Calculated properties

1. tetragonal Cs2HgO2(001)/cubic BaTe(100): r²SCAN+rVV10 with HSE06 band edges valence offset (film less substrate) -0.624 eV, conduction offset (film less substrate) 0.740 eV
2. orthorhombic CaH2(001)/B3 AlSb(110): r²SCAN+rVV10 with HSE06 band edges valence offset (film less substrate) -2.25 eV, conduction offset (film less substrate) 0.326 eV
3. hexagonal AlN(10-10)/monoclinic Zn2V2O7(110): r²SCAN+rVV10 with HSE06 band edges valence offset (film less substrate) 1.75 eV, conduction offset (film less substrate) 3.94 eV
4. monoclinic Cu2SiS3(010)/t-ZrO2(100): r²SCAN+rVV10 with HSE06 band edges valence offset (film less substrate) 3.56 eV, conduction offset (film less substrate) 0.374 eV
5. cubic ZrO2(110)/NaCl-type KI(110): r²SCAN+rVV10 with HSE06 band edges valence offset (film less substrate) -1.14 eV, conduction offset (film less substrate) -0.855 eV
6. cubic SnTe(110)/cubic SrTiO3(110): r²SCAN+rVV10 with HSE06 band edges valence offset (film less substrate) 3.33 eV, conduction offset (film less substrate) 0.249 eV
7. Pnma LaAsTe(001) on Pm-3m CsCl(110), fit 2: r²SCAN+rVV10 with HSE06 band edges valence offset (film less substrate) 3.48 eV, conduction offset (film less substrate) -2.66 eV
8. α-GaF3(01-12)/polar orthorhombic ZrO2(100): r²SCAN+rVV10 with HSE06 band edges valence offset (film less substrate) -1.99 eV, conduction offset (film less substrate) 0.276 eV
9. F-43m AlSb(110) on F-43m ScNiSb(110): r²SCAN+rVV10 with HSE06 band edges valence offset (film less substrate) -0.868 eV, conduction offset (film less substrate) 0.326 eV
10. Cmcm Gd3NbO7(100) on R-3m LaSb5O12(10-14): r²SCAN+rVV10 with HSE06 band edges (remark: 4f levels left out) valence offset (film less substrate) 0.606 eV, conduction offset (film less substrate) 0.161 eV
11. wurtzite-stannite Cu2CdSiS4(010)/hexagonal ZnS(10-10): r²SCAN+rVV10 with HSE06 band edges valence offset (film less substrate) 0.569 eV, conduction offset (film less substrate) -0.515 eV
12. tetragonal ScVO4(100)/chalcopyrite AgAlTe2(101): r²SCAN+rVV10 with HSE06 band edges valence offset (film less substrate) -3.53 eV, conduction offset (film less substrate) -1.36 eV
13. cubic InSb(110)/cubic SiGe(110), fit 2: r²SCAN+rVV10 with HSE06 band edges valence offset (film less substrate) -0.224 eV, conduction offset (film less substrate) -1.14 eV
14. Fm-3m CaF2(110) on Cmc21 Bi2GeO5(100): r²SCAN+rVV10 with HSE06 band edges valence offset (film less substrate) -2.59 eV, conduction offset (film less substrate) 3.37 eV
15. wolframite-type InNbO4(010)/tetragonal MnF2(100): r²SCAN+rVV10 with HSE06 band edges valence offset (film less substrate) -0.990 eV, conduction offset (film less substrate) -0.938 eV
16. tetragonal ZnGa2S4(100)/rhombohedral CdCN2(01-12): r²SCAN+rVV10 with HSE06 band edges valence offset (film less substrate) -2.25 eV, conduction offset (film less substrate) -2.27 eV